Q: What does DFT (r2SCAN) give for cubic Ca4 Ga6 O13 (No. 217)?
A: The formation energy from the elements is -2.5 eV/atom.

Task: estimate the LDA+SOC result for trigonal C4 Hf1 Mo1 Si2 (No. 156) (under biaxial strain of -2% in the (0001) plane) (remark: doubtful: the average over energy may be far from the value at the Fermi level itself, and can even change the other way).
Answer: DOS within ~0.2 eV of EF 0.403 states/eV per atom

Task: estimate the hybrid DFT (HSE06) result for cubic Ag1 Mg1 Sc2 (No. 225) (using the MgY2Ag cell parameters).
Answer: DOS within ~0.2 eV of EF 0.712 states/eV per atom and avg. Fermi velocity vF 5.326 10⁵ m/s

Q: What does DFT (LDA) give for tetragonal La1 Ru2 Sn2 Y1 (No. 99) (using the CaLaRu2Sn2 cell parameters)?
A: The DOS within ~0.2 eV of EF is 0.743 states/eV per atom.

Q: What does DFT-PBEsol give for Li3OI (Pm-3m)?
A: The formation energy from the elements is -1.6 eV/atom.

Task: estimate the hybrid DFT (HSE06) result for trigonal Cs1 F6 Li1 Zn1 (No. 149) (+1.5% shear deformation between [11-20] and [1-100]) (remark: doubtful).
Answer: calculated direct band gap 0.484 eV

Q: What does DFT (LDA) give for tetragonal C1 Si5 Sn2 (No. 111)?
A: The cell volume per atom is 20 Å3/atom.

Task: estimate the hybrid DFT (HSE06) result for hexagonal Hf1 Ni1 P1 (No. 187) (under biaxial strain of +1.2% in the (0001) plane).
Answer: lowest q = 0 optical phonon frequency ν_opt (minus sign if imaginary) 141.1 cm-1